NaHoS2 (space group R-3m) was studied in r2SCAN, where its strongest IR peak position equals 188 cm-1, its integrated intensity of the strongest infrared absorption band equals 1129 km/mol, its total infrared intensity equals 1477 km/mol and its ωLO,max equals 313 cm-1.
AlVO4 (aluminium vanadate) (space group P6_3mc) was studied in r2SCAN, where its strongest IR peak position equals 916 cm-1, its integrated intensity of the strongest infrared absorption band equals 3781 km/mol, its total infrared intensity equals 6842 km/mol and its ωLO,max equals 1083 cm-1.
Within r2SCAN+rVV10 and r2SCAN, Cd2HgS2Se (space group Cmc2_1) is found to have a strongest IR peak position of 246 cm-1, an integrated intensity of the strongest infrared absorption band of 310 km/mol, a total infrared intensity of 1628 km/mol and an ωLO,max of 289 cm-1.
Within r2SCAN+rVV10 and r2SCAN, SnF4 (space group I4/mmm) is found to have a strongest IR peak position of 550 cm-1, an integrated intensity of the strongest infrared absorption band of 609 km/mol, a total infrared intensity of 1260 km/mol and an ωLO,max of 726 cm-1.
Within r2SCAN+rVV10 and r2SCAN, PbSnTe2 (space group R-3m) is found to have a strongest IR peak position of 16 cm-1, an integrated intensity of the strongest infrared absorption band of 2448 km/mol, a total infrared intensity of 3675 km/mol and an ωLO,max of 126 cm-1.
MoO5Zr (space group C2/c) was studied in r2SCAN, where its strongest IR peak position equals 410 cm-1, its integrated intensity of the strongest infrared absorption band equals 2639 km/mol, its total infrared intensity equals 9904 km/mol and its ωLO,max equals 974 cm-1.
Al4O15Sr6Y2 (space group C2) was studied in r2SCAN, where its strongest IR peak position equals 779 cm-1, its integrated intensity of the strongest infrared absorption band equals 1478 km/mol, its total infrared intensity equals 18343 km/mol and its ωLO,max equals 928 cm-1.
In2TiO5 (indium titanate) (space group Cmcm) was studied in r2SCAN, where its strongest IR peak position equals 389 cm-1, its integrated intensity of the strongest infrared absorption band equals 1455 km/mol, its total infrared intensity equals 8743 km/mol and its ωLO,max equals 822 cm-1.
Within r2SCAN, Ge3P4 (space group P-43m) is found to have a strongest IR peak position of 371 cm-1, an integrated intensity of the strongest infrared absorption band of 1316 km/mol, a total infrared intensity of 1451 km/mol and an ωLO,max of 386 cm-1.
Within r2SCAN, LaNbO6Ti (space group C2) is found to have a strongest IR peak position of 315 cm-1, an integrated intensity of the strongest infrared absorption band of 1685 km/mol, a total infrared intensity of 12453 km/mol and an ωLO,max of 799 cm-1.
B4Ba5O14Te (space group P4/mnc) was studied in r2SCAN, where its strongest IR peak position equals 1350 cm-1, its integrated intensity of the strongest infrared absorption band equals 5763 km/mol, its total infrared intensity equals 18461 km/mol and its ωLO,max equals 1446 cm-1.
Within r2SCAN+U and PBEsol+U, GeS8V4 (space group F-43m) is found to have a strongest IR peak position of 338 cm-1, an integrated intensity of the strongest infrared absorption band of 445 km/mol, a total infrared intensity of 2606 km/mol and an ωLO,max of 419 cm-1.
Ag2GeTe3 (space group Cmc21) was studied in r2SCAN+rVV10 and r2SCAN, where its strongest IR peak position equals 182 cm-1, its integrated intensity of the strongest infrared absorption band equals 172 km/mol, its total infrared intensity equals 577 km/mol and its ωLO,max equals 240 cm-1.
Cd3Se4Zn (space group P-43m) was studied in r2SCAN+rVV10 and r2SCAN, where its strongest IR peak position equals 174 cm-1, its integrated intensity of the strongest infrared absorption band equals 890 km/mol, its total infrared intensity equals 1304 km/mol and its ωLO,max equals 221 cm-1.
Within r2SCAN+rVV10 and r2SCAN, BaGeHgSe4 (space group Ama2) is found to have a strongest IR peak position of 295 cm-1, an integrated intensity of the strongest infrared absorption band of 127 km/mol, a total infrared intensity of 1172 km/mol and an ωLO,max of 306 cm-1.
CaMnTeO6 (space group P-31c) was studied in r2SCAN+U and HSE06, where its strongest IR peak position equals 489 cm-1, its integrated intensity of the strongest infrared absorption band equals 3004 km/mol, its total infrared intensity equals 6549 km/mol and its ωLO,max equals 739 cm-1.
Within r2SCAN, La2Si2O7 (lanthanum disilicate) (space group P2_1/c) is found to have a strongest IR peak position of 896 cm-1, an integrated intensity of the strongest infrared absorption band of 2192 km/mol, a total infrared intensity of 9886 km/mol and an ωLO,max of 1082 cm-1.
Ag3CsSe2 (space group C2/m) was studied in r2SCAN+rVV10 and r2SCAN, where its strongest IR peak position equals 96 cm-1, its integrated intensity of the strongest infrared absorption band equals 185 km/mol, its total infrared intensity equals 550 km/mol and its ωLO,max equals 178 cm-1.
C10H16CoO10 (space group P-1) was studied in r2SCAN+U+rVV10 and HSE06, where its strongest IR peak position equals 3499 cm-1, its integrated intensity of the strongest infrared absorption band equals 4032 km/mol, its total infrared intensity equals 21075 km/mol and its ωLO,max equals 3590 cm-1.
Within r2SCAN+U and HSE06, FeSe4V2 (space group Cm) is found to have a strongest IR peak position of 227 cm-1, an integrated intensity of the strongest infrared absorption band of 586 km/mol, a total infrared intensity of 1926 km/mol and an ωLO,max of 284 cm-1.
In3S5Tl (space group C2/m) was studied in r2SCAN, where its strongest IR peak position equals 170 cm-1, its integrated intensity of the strongest infrared absorption band equals 1113 km/mol, its total infrared intensity equals 4022 km/mol and its ωLO,max equals 347 cm-1.
Within r2SCAN+rVV10 and r2SCAN, AsBFH4NO4 (space group Cc) is found to have a strongest IR peak position of 900 cm-1, an integrated intensity of the strongest infrared absorption band of 1258 km/mol, a total infrared intensity of 8977 km/mol and an ωLO,max of 3497 cm-1.
CuDy3GeS7 (space group P6_3) was studied in r2SCAN, where its strongest IR peak position equals 243 cm-1, its integrated intensity of the strongest infrared absorption band equals 1604 km/mol, its total infrared intensity equals 4400 km/mol and its ωLO,max equals 438 cm-1.
Within r2SCAN, Ba2O3Sr (space group Fddd) is found to have a strongest IR peak position of 135 cm-1, an integrated intensity of the strongest infrared absorption band of 1173 km/mol, a total infrared intensity of 4286 km/mol and an ωLO,max of 437 cm-1.